When BiNb2O6 [Pmc21] is calculated with r2SCAN (remark: with spin-orbit coupling), the energy above competing phases is 140 meV/atom.

When SrLa2Y5NiBi6S2 [P63mc] is calculated with r2SCAN+rVV10 (remark: with spin-orbit coupling), the energy above competing phases is 54 meV/atom.

When Zn11SnTe8Se4 [P1] is calculated with r2SCAN+rVV10, the energy above competing phases is 67 meV/atom and the cohesive energy is 2.74 eV/atom.

When YUO4 [Fddd] is calculated with r2SCAN, the energy above competing phases is -30 meV/atom.

When Li4Mg24Zn8Hf3O40 [P1] is calculated with r2SCAN, the energy above competing phases is 94 meV/atom.

When ZnAl [R-3m] is calculated with r2SCAN, the energy above competing phases is 22 meV/atom and the states at Fermi level is 0.29 per eV per atom.

When BaLaMgAsO6 [P42/mmc] is calculated with r2SCAN, the energy above competing phases is 62 meV/atom.

We ran r2SCAN on Rb3Cr7O12 [C2/m] and found that its energy above competing phases is 3 meV/atom.